We ran HSE06 on r2SCAN geometries on an O atom (bonded to 1 In, 2 Ga and 1 Zn; 3.78 Å from the defect) at an O vacancy holding two H (charge +2; as one H on metal and a hydroxyl; the missing O was bonded to 3 Ga; nearest metals Ga at 1.6 Å, Ga at 2.1 Å, Ga at 2.7 Å, Ga at 2.9 Å and In at 3.4 Å) in amorphous InGaZnO4 quenched at 3 K/ps (remark: such values missed their lab check; a learned potential made the glass; includes a lasting rearrangement of the glass) and found that its quadrupole coupling C_Q of ¹⁷O is -2.94 MHz.